Calculated properties

Pb3Si5 [Cm] / MACE-MPA-0 (machine-learned potential) / E$_{form}$: 0.3 eV atom⁻¹
gallium aluminum antimonide Ga$_3$AlSb$_4$ [Amm2, #38] / DFT-LDA / volume per atom: 28 A^3/atom
CoSi [Pnma], -2.4% biaxial strain in the (001) plane / r2SCAN meta-GGA / d$_{max}$ from Co to its first coordination shell: 2.363 angstrom / out-of-plane strain ε$_⊥$ for the (001) orientation: 2.040 %
intermetallic HfAuCuZn [F$\bar{4}$3m, #216] / HSE06 hybrid DFT / second-order elastic constant C$_{44}$: 58.85 GPa / Poisson's ratio from the Hill-averaged bulk and shear moduli: 0.391